Calculated properties

* ZnTe in F-43m, Cl in an interstitial position: DFT-HSE06 distance from the Cl atom to its nearest neighbour, Zn (charge +1) 2.30 Å
* ordered inverse spinel Zn2SnO4 in P4_122, Cl replacing O, on the 8d site with 3 Zn + 1 Sn neighbours at a mean 2.04 Å: DFT-HSE06 distance from the Cl atom to its nearest neighbour, Zn (charge +1) 2.36 Å, displacement of the Cl atom from the lattice site (charge +1) 0.32 Å